crystal, space group, method, result
Ni₉MnSc₂, "P4/mmm, tetragonal", r²SCAN, average Bader volume of Sc 9.2 Å^3; average Bader volume of Mn 10.2 Å^3; average Bader volume of Ni 12.8 Å^3
Mn₂O₄B, "P2₁/c, monoclinic", r²SCAN+U, average Bader volume of Mn 9.1 Å^3; average Bader volume of B 1.6 Å^3; average Bader volume of O 13.1 Å^3
cubic Laves phase Rh₂Ca, -, r²SCAN, average Bader volume of Ca 12.6 Å^3; average Bader volume of Rh 20.1 Å^3
TaMnS₄, "P2/m, monoclinic", r²SCAN+rVV10, average Bader volume of Mn 9.5 Å^3; average Bader volume of Ta 11.8 Å^3; average Bader volume of S 24.2 Å^3
CdTlAsCl₆, "P312, trigonal", r²SCAN+rVV10, average Bader volume of Tl 32.6 Å^3; average Bader volume of Cd 15.9 Å^3; average Bader volume of As 14.1 Å^3; average Bader volume of Cl 31.8 Å^3
Pd₂Ni₂Zr₂HfAs₄, "Pm, monoclinic", r²SCAN, average Bader volume of Hf 13.8 Å^3; average Bader volume of Zr 13.7 Å^3; average Bader volume of Ni 13.3 Å^3; average Bader volume of Pd 18.9 Å^3; average Bader volume of As 21.0 Å^3
Zn₃Ba₅, "P4/mmm, tetragonal", r²SCAN+rVV10, average Bader volume of Ba 39.3 Å^3; average Bader volume of Zn 41.2 Å^3
GeSiON₂, "Cm, monoclinic", r²SCAN, average Bader volume of Ge 8.1 Å^3; average Bader volume of Si 3.1 Å^3; average Bader volume of O 18.0 Å^3; average Bader volume of N 16.9 Å^3
C₁₁H₂₀N₂O₄, "P1̄, triclinic", r²SCAN+rVV10, average Bader volume of C 6.8 Å^3; average Bader volume of H 5.8 Å^3; average Bader volume of O 14.3 Å^3; average Bader volume of N 10.0 Å^3
Ba₆TeSe₅, "C2/m, monoclinic", r²SCAN+rVV10, average Bader volume of Ba 28.8 Å^3; average Bader volume of Te 52.6 Å^3; average Bader volume of Se 44.3 Å^3
GaBaPO, "P3m1, trigonal", r²SCAN, average Bader volume of Ba 25.9 Å^3; average Bader volume of Ga 14.5 Å^3; average Bader volume of P 30.8 Å^3; average Bader volume of O 15.9 Å^3
MgK₂RbBr₅, "Immm, orthorhombic", r²SCAN+rVV10, average Bader volume of Rb 30.9 Å^3; average Bader volume of K 21.9 Å^3; average Bader volume of Mg 5.8 Å^3; average Bader volume of Br 41.6 Å^3
La2NiSn6, Amm2, r²SCAN, average Bader volume of La 24.0 Å^3; average Bader volume of Ni 16.7 Å^3; average Bader volume of Sn 29.2 Å^3
Al₂ZnPd₃, "P4/mmm, tetragonal", r²SCAN, average Bader volume of Pd 20.2 Å^3; average Bader volume of Zn 11.7 Å^3; average Bader volume of Al 6.3 Å^3
SiO₂, "P1̄, triclinic", r²SCAN, average Bader volume of Si 2.7 Å^3; average Bader volume of O 18.2 Å^3
Cu₂PbF₆, "C2/m, monoclinic", r²SCAN+U, average Bader volume of Pb 22.2 Å^3; average Bader volume of Cu 9.1 Å^3; average Bader volume of F 14.9 Å^3